Calculated properties

amorphous SiO2 with 2.1 OSiMe3 and 2.1 OH per nm², etch step (*O)3Si(OSi(CH3)3) + HCl(g) → (*O)2SiCl(OSi(CH3)3) + *OH (HCl breaking the Si-O back bond), at the Si that starts bonded to O at 1.59, O at 1.61, O at 1.65 and O at 1.65 Å, whose 1.65 Å bond breaks, 1.45 nm² cell; transition-state theory on rev-vdW-DF2//r2SCAN+rVV10 (remark: r2SCAN+rVV10 missed its lab check on barriers; one patch of a glass that a learned potential made; one site of one small amorphous model); log10 of the forward rate per vacant site (s⁻¹) from the gas at a reactant partial pressure of 1 Torr and 25 °C: -18.1; log10 of the forward rate per vacant site (s⁻¹) from the gas at a reactant partial pressure of 1 Torr and 250 °C: -9.3; log10 of the forward rate per vacant site (s⁻¹) from the gas at a reactant partial pressure of 1 Torr and 600 °C: -4.5; log10 k (k in s⁻¹, reaction from the adsorbed state, 25 °C): -13.9; log10 k (k in s⁻¹, reaction from the adsorbed state, 250 °C): -2.8; log10 k (k in s⁻¹, reaction from the adsorbed state, 600 °C): 3.1